First-principles data

Q: What does DFT (LDA) give for TiMoN2O2 in C2/m (+0.5% biaxial strain in the (010) plane)?
A: The theoretical band gap is 1.5 eV.

Task: estimate the LAK result for tetragonal In₂NAs in No. 115.
Answer: theoretical band gap 0.0 eV

Task: estimate the DFT (PBE) result for MgCdCu4Si2Se8 in Pm (+2% biaxial strain in the (001) plane, other dimensions held).
Answer: theoretical band gap 0.6 eV

Task: estimate the optB86b-vdW result for rhombohedral Mo₂TiSi₂C₅ in No. 160.
Answer: theoretical band gap 0.0 eV

Task: estimate the HSE06@PBE result for tetragonal SnCdO₂ in No. 99 (at 4.5 GPa).
Answer: theoretical band gap 0.7 eV

Q: What does vdW-DF-cx give for orthorhombic MoHf₂N₃ in No. 71?
A: The theoretical band gap is 0.0 eV.

Q: What does PBEsol0 give for orthorhombic TiLi₈GeO₈ in No. 38 (on the lattice of Li8SiGeO8)?
A: The theoretical band gap is 7.1 eV.

Task: estimate the DFT (r2SCAN) result for orthorhombic BaCl2 in Pnma.
Answer: theoretical band gap 5.6 eV